DFT results

At the DFT-r2SCAN level, MnCo2Al4 [I4/mmm] shows a total magnetic moment per atom of 0.19 μB per atom.
According to DFT-r2SCAN, YCo3B2 [P6/mmm] (no spin) has a formation energy of -0.39 eV/atom.
At the DFT-r2SCAN level, Al2CS [P-3m1] shows a compression modulus of 44 GPa.
At the r²SCAN+DMFT at 600 K with a fixed double counting, paramagnetic level, alpha′-FeCo shows a DMFT bandgap Eg in the PM phase of 0.0 eV, a largest instantaneous local magnetic moment along one axis from DMFT of 2.65 μ_B and a largest PM-state long-lived site magnetic moment along one axis calculated with DMFT of 2.37 μ_B. Experiment gives FeCo (phase not stated) a band gap of 0 eV (metallic, no gap).